Relaxed structures from a DFT study of these cases:
- a (111) superlattice of perovskite BaTiO3 and BaSnO3; 3 and 1 cation planes in turn, stress-free
- perovskite BaSnO3; stress-free

They can include metastable forms, forms that only their symmetry keeps from distorting, and reference structures, such as a clean host or a free molecule. Many lattices were held, and may come from another functional. Learned potentials proposed many of the starting structures, and made any amorphous part.

A crystal, started in the perovskite structure (Ba4SnTi3O12), relaxed in PBEsol with the lattice free:
{"group": "C2", "cell": {"a": 9.815, "b": 5.683, "c": 9.818, "beta": 109.3}, "sites": [["Ba", "4c", 0.124, 0.8805, 0.8715], ["Ba", "4c", 0.1259, 0.3849, 0.3781], ["O", "4c", 0.1227, 0.1216, 0.622], ["O", "4c", 0.125, 0.8755, 0.3767], ["O", "4c", 0.1269, 0.6212, 0.6251], ["O", "4c", 0.1278, 0.1212, 0.1295], ["O", "4c", 0.128, 0.3758, 0.87], ["O", "4c", 0.1292, 0.6337, 0.1307], ["Sn", "2a", 0, 0.3825, 0], ["Ti", "2b", 0, 0.8934, 0.5], ["Ti", "4c", 0.2499, 0.3885, 0.7476]]}

A crystal, started in the perovskite structure (Ba4SnTi3O12), relaxed in r2SCAN+rVV10 with the lattice free:
{"group": "C2", "cell": {"a": 9.839, "b": 5.7, "c": 9.84, "beta": 109.27}, "sites": [["Ba", "4c", 0.1241, 0.8804, 0.8719], ["Ba", "4c", 0.1258, 0.385, 0.3778], ["O", "4c", 0.1224, 0.1209, 0.6217], ["O", "4c", 0.1248, 0.8755, 0.3765], ["O", "4c", 0.1275, 0.1216, 0.129], ["O", "4c", 0.1276, 0.6203, 0.6259], ["O", "4c", 0.128, 0.3758, 0.8706], ["O", "4c", 0.1288, 0.6331, 0.1301], ["Sn", "2a", 0, 0.3827, 0], ["Ti", "2b", 0, 0.895, 0.5], ["Ti", "4c", 0.2498, 0.8895, 0.2519]]}

A crystal, started in the perovskite structure (Ba4SnTi3O12), relaxed in LDA with the lattice free:
{"group": "R-3m", "cell": {"a": 5.619, "c": 27.54}, "sites": [["Ba", "6c", 0, 0, 0.1261], ["Ba", "6c", 0, 0, 0.3762], ["O", "18h", 0.0005, 0.5002, 0.1256], ["O", "18h", 0.0088, 0.5044, 0.3768], ["Sn", "3a", 0, 0, 0], ["Ti", "3b", 0, 0, 0.5], ["Ti", "6c", 0, 0, 0.249]]}
